1. reaction Rh(EtCp)(chd)* → Rh(EtCp)* + chd* on Rh(211), chd: 1,3-cyclohexadiene: optB88-vdW//rev-vdW-DF2 (remark: this method puts whole depositions too far uphill) reaction energy with each species adsorbed separately -1.83 eV